DFT results

- Ag5BiSe6 [C2/m]: r2SCAN unscreened Drude plasma energy 3.12 eV, lowest of the three principal unscreened plasma energies 1.75 eV, lowest volume plasmon energy E_p 2.18 eV, width Δ(ħω) of the transparency band above the plasmon 0.00 eV, quasi-static Q_LSPR (−ε_1/ε_2) at 633 nm 0.12, solar absorptance at zero transmittance 47 %